First-principles data

| Compound | Symmetry | Case | Functional | Remark | Result |
|---|---|---|---|---|---|
| BaNbF6 | C2/m | - | DFT-r2SCAN | the magnetic order is undecided | magnetic moment 0.12 μB per atom |
| PdSb32O47 | P1 | - | r²SCANh | - | calculated band gap 1.91 eV |
| L21 Fe2TiAl | - | (331) slab | DFT-r2SCAN | - | work function 4.12 eV |
| Ga2HfTeSe3 | P3m1 | - | the study of doping limits (r²SCAN+rVV10, against HSE06's band edges) | - | n-type doping limit below the conduction-band bottom -1.12 eV |
| Ti9N10 | Cmmm | (010) surface, slab: large | RPBE | - | adsorption energy of H by RPBE 0.33 eV |
| Sc3AlO6 | R-3 | - | DFT-HSE06 | - | calculated least direct gap 6.36 eV |
| Li2HgAl2S5 | C2 | (111) surface | DFT-r2SCAN | - | surface energy 0.56 J/m² |
| TlScO3 | Ibca | - | DFT-r2SCAN | - | volume 13.4 Å³ per atom |
| Li3Cu(SO4)2·2H2O | P1 | - | DFT-r2SCAN | - | density 2.51 g/cm³; energy above competing phases 35 meV/atom; cohesive energy 4.16 eV/atom |
| Li3Zn4VS8 | P-4 | - | DFT-r2SCAN | - | density 3.07 g/cm³; energy above competing phases 53 meV/atom; cohesive energy 3.50 eV/atom |
| AlNb3O6 | P6322 | - | DFT-HSE06 | - | calculated band gap 2.03 eV |
| La4CuAl3O12 | C2/c | - | DFT-r2SCAN | - | formation energy -3.26 eV per atom |
| MgSi2C2 | R-3m | - | HSE06 with spin-orbit coupling | - | excess of the least direct gap over the band gap by HSE06 with spin-orbit coupling 2.34 eV; narrowing of HSE06's band gap by spin-orbit coupling 0.00 eV |
| Au2GeP3 | Pc | - | DFT-r2SCAN | - | energy above competing phases 31 meV/atom; states at Fermi level 0.30 per eV per atom |
| Hg3TeSe2 | Cc | - | r²SCAN+rVV10 | - | shear modulus 13 GPa; Young's modulus 35 GPa |
| In2AlAs3 | I-4m2 | - | r²SCAN+rVV10 | - | shear modulus 33 GPa; Young's modulus 85 GPa |
| Li3YB2N4 | P-3m1 | - | DD-r²SCANH with spin-orbit coupling | - | excess of the least direct gap over the band gap by DD-r2SCANH 0.00 eV |
| Ca8Ni15SiO24(O2)7(OH) | Pm | - | r²SCAN+U | - | density 3.69 g/cm³; energy above competing phases 159 meV/atom; states at Fermi level 0.11 per eV per atom |
| Y4Rh3 | I-43d | - | DFT-r2SCAN | - | magnetic moment 0.00 μB per atom |
| MgSc5Nb6O24 | P-1 | - | DFT-r2SCAN | the magnetic order is undecided | largest atomic moment 0.73 μB; magnetisation 0.03 T; lead of parallel spins over the best other order 0.0 meV per magnetic atom |
| MnAl3Cr4O12 | P-1 | - | r²SCAN+U | - | magnetic moment 0.00 μB per atom |
| CaIr2Si2 | Pnma | (100) surface | DFT-r2SCAN | - | surface energy 1.41 J/m² |
| Mo2Pd | P21/m | - | DFT-PBEsol | - | formation energy 0.00 eV per atom |
| KTa3S6 | P-62m | - | DFT-r2SCAN | - | density 5.39 g/cm³; energy above competing phases -30 meV/atom; cohesive energy 5.62 eV/atom; states at Fermi level 0.42 per eV per atom |
| Ca2SiO4 | Pna21 | - | DFT-r2SCAN | - | magnetic moment 0.00 μB per atom |
| UReB4 | P2/m | - | DFT-r2SCAN | - | magnetic moment 0.00 μB per atom |
| CoNi2OsRh2Pt3 | I4mm | (001) slab, slab: large | DFT-r2SCAN | - | adsorption energy of N by r2SCAN -0.28 eV; adsorption energy of O by r2SCAN 0.31 eV; adsorption energy of N less that of O by r2SCAN -0.59 eV |
| Ta2Co3Ir3 | Im-3m | - | DFT-r2SCAN | - | largest atomic moment 1.25 μB; magnetisation 0.28 T; size of the spin polarisation at Fermi level 51 %; lead of parallel spins over the best other order 6 meV per magnetic atom |
| Ge3SbTe5 | P3m1 | - | r²SCAN+rVV10 | - | bulk modulus 36 GPa |
| In7As5Te3 | P3m1 | - | r²SCAN+rVV10 | - | shear modulus 22 GPa; Young's modulus 57 GPa |
| ordered MnCoNiSn0.5Ge0.5 | R-3m | - | DFT-r2SCAN | - | magnetic moment 1.32 μB per atom |
| Ti2Os3Si | P-3m1 | interstitial H | DFT-r2SCAN | may include the filling of a band | binding energy of one added H atom -1.15 eV |